Relaxed structures from a DFT study of a Ga vacancy near the interface of SiO2 on the polar faces of GaN

They can include metastable forms and reference structures, such as a clean host or a free molecule. Learned potentials proposed many of the starting structures, and made any amorphous part.

A periodic cell (Ga78H6N75O73Si33, charge -2, net moment 1 μB), relaxed in r2SCAN:
265
Lattice="11.4786 0 0 -0.4415 11.4701 0 0.483 -0.349 25.1699" pbc="T T T"
N 2.296 8.879 0.417
N 8.463 7.236 0.487
N 4.596 11.148 0.576
N 9.384 4.211 0.678
N 6.253 4.909 0.713
N 3.221 5.762 0.695
N 0.12 6.507 0.704
N 5.411 8.045 0.66
N 1.892 0.495 0.839
N 1.012 3.503 0.845
N 10.716 9.601 0.8
N 7.724 10.384 0.809
N 10.316 1.22 0.893
N 7.202 1.957 0.876
N 4.115 2.757 0.954
Ga 4.074 9.381 1.212
Ga 8.017 5.464 1.263
Ga 1.883 7.091 1.269
Ga 10.26 7.773 1.251
Ga 7.199 8.575 1.322
Ga 1.03 10.121 1.328
Ga 6.762 0.144 1.373
Ga 3.726 0.917 1.351
Ga 8.979 2.466 1.439
Ga 2.767 4.032 1.442
Ga 11.12 4.773 1.371
Ga 5.002 6.232 1.358
Ga 0.565 1.738 1.503
Ga 5.888 3.221 1.519
Ga 9.455 10.916 1.483
N 8.063 5.522 3.224
N 1.909 7.083 3.236
N 10.267 7.819 3.211
N 7.194 8.557 3.249
N 4.09 9.363 3.179
N 6.755 0.151 3.319
N 3.686 0.929 3.32
N 11.148 4.763 3.318
N 4.996 6.277 3.274
N 1.027 10.108 3.276
N 0.584 1.716 3.415
N 8.956 2.47 3.381
N 5.88 3.222 3.425
N 2.771 4.016 3.366
N 9.421 10.875 3.394
Ga 0.123 6.571 3.914
Ga 2.368 8.85 3.936
Ga 10.742 9.57 3.947
Ga 7.629 10.311 3.948
Ga 1.919 0.416 3.961
Ga 10.286 1.196 4.026
Ga 7.196 1.924 4.013
Ga 4.097 2.719 3.998
Ga 1.002 3.516 4.002
Ga 9.37 4.283 3.978
Ga 6.327 5.04 3.976
Ga 3.237 5.818 3.958
Ga 8.518 7.294 3.968
Ga 5.416 8.079 3.951
Ga 4.552 11.105 3.953
N 8.645 7.221 5.825
N 5.293 8.066 5.807
N 7.688 10.565 5.84
N 1.907 0.432 5.909
N 7.18 1.951 5.947
N 4.099 2.733 5.942
N 1.006 3.502 5.931
N 9.381 4.255 5.919
N 6.321 5.041 5.915
N 3.246 5.791 5.892
N 0.177 6.566 5.873
N 2.339 8.879 5.888
N 10.757 9.6 5.898
N 4.545 11.134 5.911
N 10.301 1.197 5.965
Ga 3.669 0.935 6.54
Ga 8.95 2.48 6.542
Ga 2.775 4.043 6.532
Ga 11.149 4.795 6.511
Ga 5.038 6.374 6.546
Ga 1.938 7.079 6.503
Ga 10.255 7.82 6.525
Ga 4.159 9.325 6.549
Ga 1.029 10.119 6.546
Ga 6.735 0.158 6.591
Ga 0.601 1.712 6.555
Ga 5.881 3.275 6.555
Ga 8.066 5.611 6.569
Ga 9.431 10.842 6.559
N 6.777 0.195 8.536
N 3.675 0.955 8.494
N 0.625 1.713 8.523
N 8.945 2.489 8.477
N 5.881 3.28 8.509
N 2.764 4.062 8.469
N 11.158 4.778 8.463
N 5.012 6.321 8.53
N 1.932 7.083 8.451
N 10.29 7.849 8.508
N 4.13 9.362 8.54
N 1.044 10.145 8.52
N 9.438 10.883 8.497
N 8.059 5.551 8.551
N 7.21 8.629 8.717
Ga 10.281 1.22 9.04
Ga 4.086 2.781 9.047
Ga 0.166 6.567 9.036
Ga 7.189 1.99 9.148
Ga 1.018 3.536 9.104
Ga 9.391 4.267 9.12
Ga 8.481 7.36 9.13
Ga 2.354 8.841 9.127
Ga 10.763 9.628 9.136
Ga 4.567 11.163 9.117
Ga 1.948 0.433 9.176
Ga 6.296 5.052 9.231
Ga 3.251 5.828 9.163
Ga 5.505 8.09 9.162
Ga 7.674 10.361 9.176
N 10.299 1.242 10.949
N 4.035 2.815 10.935
N 0.179 6.572 10.957
N 7.164 1.997 11.112
N 0.984 3.519 11.085
N 9.393 4.225 11.052
N 3.238 5.826 11.094
N 2.37 8.849 11.081
N 10.822 9.613 11.144
N 4.554 11.193 11.098
N 8.531 7.312 11.221
N 7.761 10.446 11.153
N 1.977 0.456 11.277
N 6.259 5.018 11.274
N 5.471 8.089 11.278
Ga 10.325 7.803 11.433
Ga 0.556 1.71 11.474
Ga 4.135 9.381 11.473
Ga 11.141 4.827 11.636
Ga 6.812 0.198 11.731
Ga 3.796 1.101 11.725
Ga 8.961 2.457 11.725
Ga 5.763 3.179 11.709
Ga 9.535 10.955 11.718
Ga 2.759 4.061 11.76
Ga 8.086 5.486 11.778
Ga 1.899 7.052 11.805
Ga 7.265 8.675 11.864
Ga 1.099 10.088 11.893
Ga 4.928 6.32 11.966
O 4.877 2.046 13.194
O 10.771 0.016 13.319
H 2.711 3.946 13.282
H 1.739 6.971 13.314
O 11.064 5.342 13.371
O 6.561 -0.168 13.464
O 8.973 1.947 13.474
O 8.38 5.189 13.53
O 1.412 9.696 13.637
O 7.376 8.965 13.684
O 4.761 6.305 13.809
Si 9.758 0.812 14.322
Si 9.775 5.321 14.314
Si 6.976 10.345 14.433
Si 4.934 2.392 14.798
O 6.087 3.552 14.895
Si 2.326 9.445 14.921
O 3.437 10.64 14.944
O 8.304 11.163 14.942
O 3.164 8.058 14.952
Si 3.899 6.624 15.132
O 9.722 6.689 15.231
O 3.475 2.905 15.283
O 9.915 4.097 15.349
O 2.751 5.465 15.357
O 10.609 1.534 15.509
O 5.35 1.157 15.749
O 5.964 10.154 15.709
O 0.921 3.445 15.775
Si 2.446 3.98 15.927
O 7.426 5.713 16.018
Si 4.633 11.04 15.966
Si 10.857 3.032 16.079
Si 6.812 4.201 16.194
O 1.464 9.5 16.278
Si 8.6 6.813 16.379
O 4.775 6.708 16.546
O 8.222 8.39 16.604
O 7.859 3.136 16.812
O 10.448 9.853 16.877
O 5.634 4.367 17.305
O 2.68 4.021 17.508
Si 0.45 9.568 17.499
Si 8.965 9.555 17.468
O 4.114 10.767 17.477
O 10.35 3.059 17.644
O 8.013 10.847 17.711
O 9.153 6.354 17.84
Si 5.281 5.856 17.85
Si 8.789 3.048 18.144
O 0.49 8.162 18.33
O 0.9 10.786 18.495
O 6.625 6.351 18.669
O 8.473 1.69 18.949
Si 2.745 4.805 18.896
O 4.083 5.73 18.932
Si 4.775 -0.22 19.003
Si 7.918 0.18 19.03
Si 8.162 5.887 19.04
O 9.311 9.08 18.989
O 8.368 4.276 19.133
O 1.454 5.763 19.096
O 6.328 0.163 19.154
O 3.931 1.146 19.25
Si 0.983 7.236 19.569
Si 1.126 -0.199 20.036
O 2.803 3.612 19.968
O 3.903 10.031 20
O 2.272 7.939 20.241
O 1.62 1.315 20.332
Si 3.078 2.06 20.292
Si 9.387 10.011 20.323
O 8.616 6.565 20.43
O 8.048 10.907 20.362
O 10.596 11.085 20.365
O 11.246 7.015 20.637
Si 2.788 9.308 20.938
O 1.521 10.313 21.027
Si 9.79 7.289 21.282
O 9.557 8.885 21.449
O 3.957 2.179 21.638
O 5.335 0.034 22.321
O 3.214 8.916 22.455
Si 4.835 1.48 22.788
O 9.657 6.724 22.813
O 5.735 8.972 23.369
O 6.058 2.248 23.527
O 4.915 4.472 23.488
O 11.071 4.601 23.516
O 2.331 5.077 23.527
O 1.095 7.675 23.504
O 9.795 2.245 23.586
O 8.365 4.406 23.595
O 6.984 6.585 23.632
O 1.127 1.212 23.714
O 7.793 -0.236 23.759
O 4.291 6.919 23.772
Si 2.271 8.719 23.786
O 8.347 8.659 23.778
O 1.655 10.234 23.849
Ga 5.605 10.709 23.771
O 9.918 10.682 23.785
O 3.699 1.069 23.935
Ga 0.762 5.914 23.928
Si 8.536 7.075 23.93
Si 9.797 3.782 24.029
Ga 6.606 4.015 23.954
Ga 10.864 0.916 24.102
Si 3.78 5.398 24.075
Si 5.742 7.578 24.069
Si 8.455 10.191 24.215
Si 2.317 0.307 24.256
H 7.662 1.579 25.02
H 1.502 3.102 24.992
H 11.15 9.373 24.954
H 4.666 2.434 25.109

A periodic cell (Ga78H6N75O73Si33, charge +2, net moment 1 μB), relaxed in r2SCAN:
265
Lattice="11.4786 0 0 -0.4415 11.4701 0 0.483 -0.349 25.1699" pbc="T T T"
N 2.294 8.852 0.422
N 8.479 7.167 0.46
N 5.404 8.008 0.645
N 4.583 11.122 0.568
N 9.382 4.174 0.699
N 6.248 4.881 0.744
N 3.221 5.744 0.711
N 0.121 6.477 0.701
N 1.876 0.463 0.838
N 1.005 3.471 0.848
N 10.704 9.56 0.828
N 7.721 10.361 0.826
N 10.307 1.181 0.909
N 7.189 1.929 0.893
N 4.103 2.738 0.955
Ga 4.065 9.358 1.148
Ga 1.874 7.067 1.242
Ga 10.255 7.724 1.229
Ga 7.229 8.52 1.184
Ga 6.743 0.113 1.327
Ga 3.704 0.897 1.3
Ga 8.018 5.424 1.251
Ga 4.998 6.203 1.335
Ga 1.027 10.093 1.298
Ga 8.973 2.43 1.422
Ga 2.755 4.008 1.421
Ga 11.117 4.744 1.35
Ga 0.557 1.706 1.483
Ga 5.872 3.189 1.517
Ga 9.451 10.885 1.475
N 7.249 8.466 3.113
N 8.058 5.476 3.242
N 1.902 7.054 3.245
N 10.265 7.77 3.223
N 4.096 9.342 3.192
N 6.73 0.104 3.331
N 3.646 0.92 3.303
N 11.137 4.728 3.318
N 4.996 6.278 3.326
N 1.022 10.074 3.279
N 0.56 1.68 3.416
N 8.94 2.427 3.388
N 5.861 3.186 3.444
N 2.759 3.999 3.367
N 9.387 10.82 3.45
Ga 5.486 8.088 3.702
Ga 7.599 10.22 3.767
Ga 1.893 0.387 3.949
Ga 3.216 5.79 3.925
Ga 0.12 6.524 3.903
Ga 8.528 7.235 3.945
Ga 2.358 8.817 3.9
Ga 10.747 9.516 3.918
Ga 4.494 11.124 3.926
Ga 10.268 1.165 3.999
Ga 7.186 1.883 3.984
Ga 4.066 2.696 3.987
Ga 0.985 3.483 3.976
Ga 9.368 4.235 3.964
Ga 6.328 4.996 3.956
N 5.817 8.964 5.592
N 6.693 9.844 5.61
N 8.567 7.22 5.849
N 1.844 0.393 5.918
N 7.173 1.847 5.936
N 0.979 3.476 5.918
N 9.356 4.214 5.92
N 6.32 4.98 5.923
N 3.244 5.793 5.894
N 0.156 6.528 5.882
N 2.414 8.823 5.883
N 10.789 9.528 5.891
N 4.401 11.217 5.915
N 10.258 1.151 5.962
N 4.055 2.739 5.951
Ga 11.124 4.748 6.529
Ga 1.906 7.053 6.525
Ga 10.224 7.764 6.538
Ga 6.584 0.148 6.615
Ga 3.558 0.976 6.584
Ga 0.589 1.71 6.575
Ga 8.917 2.447 6.556
Ga 5.86 3.164 6.557
Ga 2.708 3.997 6.567
Ga 8.072 5.563 6.592
Ga 4.078 9.46 6.621
Ga 1.074 10.073 6.585
Ga 4.926 5.936 6.718
Ga 9.76 10.88 6.663
N 1.933 7.052 8.447
N 6.744 0.134 8.53
N 3.622 0.915 8.531
N 0.593 1.672 8.526
N 8.906 2.447 8.476
N 5.837 3.229 8.502
N 2.708 4.019 8.505
N 11.136 4.713 8.476
N 10.268 7.795 8.497
N 4.126 9.325 8.549
N 9.439 10.813 8.508
N 8.03 5.502 8.562
N 4.982 6.263 8.57
N 1.014 10.094 8.561
N 7.204 8.556 8.798
Ga 0.156 6.516 9.014
Ga 10.262 1.205 9.059
Ga 4.04 2.739 9.097
Ga 9.371 4.22 9.142
Ga 7.157 1.954 9.16
Ga 0.962 3.463 9.214
Ga 3.176 5.771 9.231
Ga 8.541 7.255 9.221
Ga 5.431 8.031 9.245
Ga 2.328 8.794 9.177
Ga 7.67 10.366 9.19
Ga 4.518 11.146 9.182
Ga 1.893 0.405 9.269
Ga 6.295 4.967 9.29
Ga 10.76 9.507 9.26
N 10.229 1.181 10.917
N 0.228 6.52 10.876
N 3.984 2.769 10.971
N 7.118 1.958 11.095
N 9.355 4.201 11.075
N 3.22 5.766 11.134
N 2.375 8.803 11.112
N 7.743 10.38 11.132
N 4.527 11.155 11.139
N 0.895 3.426 11.226
N 8.518 7.26 11.203
N 1.925 0.414 11.305
N 6.216 4.954 11.274
N 5.466 8.051 11.253
N 10.789 9.483 11.273
Ga 11.103 4.842 11.626
Ga 4.12 9.348 11.555
Ga 6.798 0.168 11.737
Ga 8.917 2.42 11.695
Ga 10.355 7.579 11.719
Ga 9.541 10.91 11.722
Ga 3.745 1.061 11.791
Ga 0.426 1.571 11.758
Ga 5.714 3.119 11.769
Ga 2.709 3.996 11.829
Ga 8.022 5.444 11.799
Ga 1.885 7.003 11.819
Ga 7.274 8.613 11.901
Ga 1.095 10.042 11.947
Ga 4.911 6.262 11.997
O 10.627 6.048 13.062
O 10.978 0.348 13.2
O 4.884 2.033 13.219
H 2.723 3.929 13.349
H 1.66 6.946 13.323
O 8.927 1.975 13.445
O 6.202 11.28 13.461
O 8.191 5.281 13.576
O 7.415 8.924 13.688
O 1.483 9.788 13.677
O 4.812 6.37 13.806
Si 9.827 0.931 14.281
Si 9.61 5.574 14.266
Si 7.085 10.338 14.428
O 8.518 11.102 14.736
Si 4.972 2.428 14.834
O 6.07 3.642 14.859
O 3.168 8.081 14.885
O 3.578 10.645 14.949
O 10.165 4.24 14.952
Si 2.406 9.508 14.959
Si 3.933 6.676 15.137
O 3.52 2.913 15.338
O 2.824 5.484 15.322
O 9.633 6.834 15.274
O 10.583 1.682 15.487
O 5.461 1.2 15.747
O 0.995 3.494 15.685
O 6.117 10.234 15.732
Si 2.502 4.022 15.946
Si 10.908 3.209 15.952
O 7.374 5.86 16.017
Si 4.753 11.083 15.991
Si 6.785 4.331 16.155
O 1.562 9.592 16.314
Si 8.525 6.96 16.438
O 4.784 6.806 16.543
O 8.204 8.54 16.646
O 7.916 3.315 16.693
O 10.517 9.887 16.845
O 5.62 4.457 17.279
O 10.357 3.371 17.479
O 2.635 4.109 17.527
Si 0.505 9.608 17.512
Si 9.04 9.664 17.486
O 4.223 10.818 17.49
O 8.126 10.986 17.672
Si 5.272 5.944 17.855
O 9.122 6.478 17.86
Si 8.822 3.217 18.047
O 0.538 8.174 18.285
O 0.912 10.804 18.545
O 6.606 6.442 18.674
O 8.577 1.831 18.818
Si 2.753 4.874 18.928
O 4.07 5.827 18.92
Si 4.881 -0.165 19.023
Si 8.016 0.327 18.982
O 9.398 9.209 19.008
O 6.426 0.282 19.13
O 8.352 4.373 19.09
Si 8.136 5.981 19.052
O 1.464 5.811 19.199
O 3.997 1.171 19.297
Si 1 7.312 19.579
O 2.909 3.673 19.976
O 4.037 10.055 20.003
Si 1.196 -0.124 20.072
O 2.271 8.06 20.242
O 1.64 1.418 20.289
Si 3.12 2.112 20.294
O 8.151 11.09 20.331
O 8.595 6.64 20.445
Si 9.435 10.117 20.359
O 10.701 11.108 20.509
O 11.237 7.16 20.631
Si 2.876 9.392 20.929
O 1.695 10.489 21.067
Si 9.775 7.381 21.266
O 9.464 8.96 21.48
O 3.937 2.205 21.69
O 5.355 0.051 22.291
O 3.249 8.952 22.466
Si 4.828 1.475 22.795
O 9.684 6.742 22.785
O 5.744 8.945 23.371
O 4.922 4.455 23.511
O 11.068 4.563 23.539
O 1.121 7.632 23.493
O 6.045 2.222 23.585
O 9.75 2.207 23.634
O 8.371 4.423 23.639
O 2.322 5.014 23.565
O 6.973 6.541 23.616
O 1.117 1.198 23.734
Si 2.275 8.7 23.749
Ga 5.607 10.688 23.712
O 7.794 -0.264 23.787
O 4.266 6.898 23.768
O 9.927 10.632 23.82
O 3.707 0.996 23.95
Ga 6.609 3.991 23.942
Ga 0.758 5.884 23.895
Si 8.541 7.003 23.889
O 8.322 8.602 23.85
O 1.603 10.187 23.877
Si 9.793 3.752 24.04
Si 5.731 7.538 24.033
Ga 10.852 0.88 24.079
Si 3.773 5.371 24.07
Si 2.302 0.268 24.238
Si 8.456 10.151 24.212
H 7.642 1.563 25.035
H 1.498 3.072 24.993
H 11.132 9.344 24.981
H 4.68 2.429 25.11

A periodic cell (Ga78H6N75O73Si33, charge +2, net moment 1 μB), relaxed in r2SCAN:
265
Lattice="11.4786 0 0 -0.4415 11.4701 0 0.483 -0.349 25.1699" pbc="T T T"
N 2.295 8.852 0.436
N 8.46 7.189 0.483
N 4.59 11.117 0.59
N 9.377 4.183 0.715
N 3.213 5.743 0.722
N 0.112 6.484 0.718
N 5.398 8.008 0.654
N 6.241 4.881 0.753
N 10.706 9.565 0.832
N 7.723 10.37 0.828
N 1.88 0.464 0.856
N 10.31 1.193 0.913
N 7.193 1.93 0.902
N 1.004 3.474 0.863
N 4.101 2.732 0.973
Ga 8.006 5.431 1.241
Ga 10.247 7.735 1.221
Ga 7.196 8.552 1.204
Ga 4.066 9.351 1.174
Ga 6.751 0.116 1.349
Ga 3.712 0.887 1.325
Ga 4.99 6.204 1.347
Ga 1.871 7.069 1.256
Ga 1.029 10.093 1.309
Ga 8.974 2.434 1.437
Ga 2.755 4.006 1.44
Ga 11.117 4.745 1.359
Ga 0.559 1.708 1.501
Ga 5.872 3.185 1.523
Ga 9.453 10.895 1.475
N 10.235 7.782 3.246
N 7.186 8.535 3.162
N 4.098 9.316 3.211
N 6.752 0.107 3.342
N 3.674 0.89 3.325
N 11.135 4.731 3.33
N 8.045 5.505 3.263
N 4.985 6.263 3.317
N 1.885 7.05 3.261
N 1.025 10.066 3.287
N 0.57 1.678 3.434
N 8.944 2.445 3.405
N 5.867 3.181 3.447
N 2.761 3.988 3.384
N 9.405 10.838 3.427
Ga 8.471 7.287 3.824
Ga 5.447 8.062 3.8
Ga 3.21 5.783 3.947
Ga 0.103 6.529 3.9
Ga 2.358 8.814 3.923
Ga 10.749 9.542 3.932
Ga 7.622 10.273 3.851
Ga 4.535 11.082 3.938
Ga 1.909 0.379 3.958
Ga 10.274 1.168 4.023
Ga 7.188 1.885 4.005
Ga 4.074 2.677 3.996
Ga 0.989 3.479 3.998
Ga 9.364 4.253 3.962
Ga 6.305 4.987 3.968
N 1.889 0.376 5.918
N 0.977 3.472 5.937
N 9.319 4.312 5.926
N 6.291 4.97 5.923
N 3.268 5.816 5.907
N 0.052 6.561 5.889
N 8.209 7.545 5.877
N 5.811 8.146 5.869
N 2.438 8.818 5.899
N 10.773 9.557 5.896
N 7.537 9.918 5.89
N 4.542 11.082 5.911
N 10.227 1.114 5.981
N 7.179 1.822 5.952
N 4.068 2.688 5.951
N 7.184 8.537 6.13
Ga 8.915 2.459 6.545
Ga 11.123 4.746 6.54
Ga 1.892 7.053 6.513
Ga 6.726 0.037 6.591
Ga 3.64 0.892 6.563
Ga 0.577 1.658 6.57
Ga 5.851 3.165 6.561
Ga 2.753 4.005 6.561
Ga 7.973 5.55 6.624
Ga 5.048 6.264 6.606
Ga 10.213 7.855 6.566
Ga 4.199 9.328 6.6
Ga 1.06 10.076 6.586
Ga 9.419 10.744 6.57
N 1.905 7.046 8.431
N 6.788 0.059 8.53
N 3.65 0.88 8.51
N 0.591 1.651 8.519
N 8.908 2.463 8.465
N 5.85 3.205 8.502
N 2.722 4.015 8.495
N 11.126 4.716 8.474
N 5.025 6.314 8.546
N 10.174 7.806 8.498
N 4.205 9.279 8.548
N 9.386 10.761 8.499
N 8.006 5.568 8.564
N 1.027 10.071 8.556
Ga 10.246 1.162 9.02
Ga 0.123 6.522 9.006
Ga 7.169 1.917 9.146
Ga 4.044 2.717 9.076
Ga 9.36 4.24 9.138
Ga 1.905 0.389 9.247
Ga 0.966 3.455 9.192
Ga 3.213 5.787 9.183
Ga 2.366 8.777 9.155
Ga 10.751 9.531 9.24
Ga 4.545 11.114 9.162
Ga 6.253 4.966 9.266
Ga 8.411 7.355 9.272
Ga 5.596 8.049 9.277
Ga 7.657 10.249 9.251
N 10.223 1.166 10.888
N 0.213 6.526 10.861
N 3.982 2.752 10.952
N 7.119 1.935 11.082
N 9.344 4.204 11.064
N 3.226 5.766 11.096
N 2.387 8.796 11.091
N 4.535 11.141 11.126
N 0.89 3.425 11.206
N 8.498 7.271 11.226
N 7.741 10.344 11.173
N 1.927 0.405 11.284
N 6.21 4.941 11.256
N 5.494 8.047 11.282
N 10.793 9.479 11.257
Ga 4.131 9.334 11.541
Ga 11.098 4.842 11.611
Ga 6.796 0.153 11.745
Ga 0.423 1.565 11.722
Ga 8.918 2.409 11.669
Ga 5.713 3.104 11.747
Ga 10.349 7.583 11.712
Ga 9.545 10.903 11.717
Ga 3.747 1.047 11.77
Ga 2.711 3.996 11.797
Ga 8.008 5.436 11.794
Ga 1.89 6.996 11.788
Ga 1.104 10.033 11.926
Ga 4.906 6.251 11.985
Ga 7.267 8.603 11.986
O 10.619 6.048 13.049
O 10.971 0.347 13.187
O 4.889 2.033 13.208
H 2.729 3.949 13.319
H 1.662 6.931 13.292
O 8.93 1.982 13.425
O 6.191 11.262 13.468
O 8.183 5.291 13.571
O 1.492 9.786 13.66
O 4.81 6.351 13.796
O 7.412 8.915 13.762
Si 9.826 0.94 14.268
Si 9.604 5.579 14.258
Si 7.079 10.35 14.458
O 8.512 11.122 14.742
Si 4.967 2.436 14.821
O 6.07 3.645 14.853
O 10.159 4.247 14.946
O 3.183 8.086 14.862
Si 2.409 9.505 14.947
O 3.571 10.652 14.956
Si 3.936 6.676 15.125
O 3.513 2.929 15.315
O 2.814 5.497 15.323
O 9.631 6.839 15.267
O 10.587 1.69 15.471
O 5.442 1.214 15.748
O 0.99 3.506 15.684
O 6.113 10.262 15.764
Si 10.904 3.216 15.944
Si 2.499 4.032 15.94
O 7.378 5.859 16.016
Si 4.738 11.098 16.001
Si 6.785 4.331 16.15
O 1.56 9.569 16.303
Si 8.526 6.962 16.435
O 4.787 6.807 16.532
O 7.912 3.312 16.69
O 8.206 8.542 16.65
O 10.525 9.88 16.85
O 5.621 4.459 17.276
O 10.353 3.369 17.473
O 2.64 4.108 17.523
Si 0.515 9.598 17.51
Si 9.048 9.661 17.49
O 4.203 10.831 17.499
O 8.143 10.989 17.675
Si 5.274 5.948 17.847
O 9.126 6.48 17.857
Si 8.819 3.216 18.043
O 0.543 8.169 18.292
O 0.928 10.796 18.541
O 6.608 6.446 18.669
O 8.572 1.833 18.82
Si 2.759 4.873 18.924
O 4.071 5.832 18.912
Si 4.884 -0.169 19.032
Si 8.023 0.325 18.983
Si 8.138 5.983 19.049
O 9.399 9.202 19.012
O 6.433 0.265 19.127
O 8.352 4.375 19.085
O 1.467 5.805 19.205
O 4.013 1.171 19.319
Si 1.003 7.306 19.586
O 2.922 3.673 19.974
O 4.041 10.049 20.01
Si 1.205 -0.128 20.065
O 1.645 1.416 20.283
Si 3.125 2.113 20.301
O 2.271 8.055 20.254
O 8.16 11.092 20.334
O 8.597 6.637 20.446
Si 9.441 10.114 20.359
O 10.709 11.104 20.5
O 11.239 7.151 20.641
Si 2.877 9.389 20.936
O 1.7 10.489 21.07
Si 9.775 7.379 21.271
O 9.471 8.96 21.483
O 3.926 2.207 21.707
O 5.351 0.051 22.304
O 3.246 8.951 22.475
Si 4.824 1.476 22.805
O 9.675 6.747 22.797
O 5.736 8.95 23.384
O 4.916 4.456 23.525
O 1.115 7.641 23.511
O 6.045 2.224 23.592
O 9.752 2.215 23.643
O 11.063 4.572 23.555
O 2.315 5.018 23.575
O 6.968 6.548 23.625
O 1.123 1.204 23.748
O 8.366 4.429 23.658
Ga 5.606 10.693 23.727
O 7.792 -0.255 23.788
O 4.26 6.898 23.779
O 8.317 8.615 23.85
Si 2.277 8.704 23.761
O 9.928 10.643 23.827
Ga 0.755 5.892 23.905
Si 8.531 7.019 23.898
O 1.609 10.191 23.892
O 3.713 0.997 23.968
Ga 6.603 3.989 23.951
Si 5.724 7.542 24.043
Ga 10.858 0.89 24.088
Si 9.789 3.758 24.051
Si 3.766 5.372 24.083
Si 8.455 10.163 24.215
Si 2.307 0.272 24.256
H 7.65 1.559 25.044
H 1.499 3.072 25.008
H 11.139 9.343 24.984
H 4.669 2.417 25.127
